First-principles data

1. (101) surface of α-cristobalite SiO2 with 4.9 Q³ silanols/nm², band of the antisymmetric deformation of CH3 bonded to two Al (2 modes per cell) at the reacting site after the step O-SiMe3* + Al2Me6 → O-Al2Me5* + SiMe4 (earlier: SiMe3(NMe2) binds at O-H and loses NMe2 as HNMe2), simulation cell of 1.6 nm²: r2SCAN+rVV10 (remark: such values missed their lab check in r2SCAN+rVV10; the product may have lower forms) ν̃_harm of the band's lowest-wavenumber component 1408 1/cm, highest harmonic frequency in the band 1428 1/cm